compound; symmetry; case; functional; atomic volume [Å³ per atom]
Au2In6Pd; C2/m; ordered Immm structure; PET-OMat-S (machine-learned potential); 24